When CPbZr₃ (space group Pm3̄m) is calculated with r2SCAN, the atomic volume is 19 A^3/atom.
When triple perovskite barium nickel niobate is calculated with r2SCAN, the shear modulus μ is 84 GPa and the Young's modulus is 212 GPa.
When Pd₁₆S₇ (space group I4̄3m) is calculated with r2SCAN, the shear modulus μ is 35 GPa and the Young's modulus is 97 GPa.
We ran r2SCANh on NiIrO4 (space group Cmmm) (remark: the magnetic order is undecided) and found that its magnetic moment is 0.0 Bohr magnetons per atom.
When BaTi2O5 (space group Pnma) is calculated with r2SCAN+U, the weight fraction released as O₂ in the first step is 2.0 %.
When Bi₂PdPt (space group P3̄m1) is calculated with r2SCAN, the ΔHf is -0.3 eV atom⁻¹.
When the (1 0 0) facet of HgMg₄S₅ (space group Cmc2₁) is calculated with r2SCAN+rVV10, the ionization energy (IE) calculated with a semilocal XC functional is 6.61 eV and the semilocal electron affinity χ = E_vac − EC is 3.83 eV.
We ran HSE06 on Cd3TeS2 (space group Fdd2) and found that its theoretical lowest direct bandgap is 1.67 eV and its theoretical band gap with SOC is 1.56 eV.
When Cs₂Sb₃Te₆ (space group C2/m) is calculated with r2SCAN+rVV10, the bulk modulus is 24 GPa.
When Ca₅Nb₄O₁₅ (space group P3̄c1) is calculated with r2SCAN, the magnetic moment is 0.0 Bohr magnetons per atom.
When the (1 1 3̄) facet of Fe₃Mn₂ (space group C2/c) is calculated with r2SCAN, the specific surface energy is 1.9 J/m2.
We ran r2SCAN on Ni2ZrGe (space group Pnma) and found that its atomic volume is 14 A^3/atom.